DFT results

## interstitial Ag in amorphous HfO2, charge state q = +2, electron chemical potential at midgap, average over the cells' most stable sites
PBEsol on r²SCAN geometries results
remark: not checked against measurements; a learned potential made the glass; charge or spin leaves the guest in some cells; the glass settled further in some cells
solution energy referenced to bulk Ag: 3.15 eV
insertion energy relative to an isolated Ag atom: 0.07 eV